Computed values

crystal	symmetry	system	functional	remark	result
TeP₂O₆F₂	P-3	-0.5% biaxial strain in the (0001) plane	r²SCANh	-	computed bandgap 5.1 eV
AgCd2GaTe4	Pmn21	-	MACE-MPA-0 (machine-learned potential)	-	enthalpy of formation -0.4 eV/atom
Li₂RaGeSe₄	I-42m	+0.8% biaxial strain in the (001) plane	DFT (PBEsol)	without LO-TO splitting	maximum zone-center phonon frequency (no LO-TO splitting) 290 cm-1
Zn₂Pb₂Bi₃As	C2	-	DFT-LDA	-	lowest zone-center optical phonon frequency (negative if imaginary) 29.10 cm-1